{"formula": "the insertion of CCl(OH) into H3Si-SiH3", "xc": "OrbMol (a learned potential, on PBE0 structures)", "ΔE‡ for insertion [kJ/mol]": 36.49, "energy of reaction [kJ/mol]": -217.04, "triplet energy of the inserting species relative to its singlet [kJ/mol]": 171.55}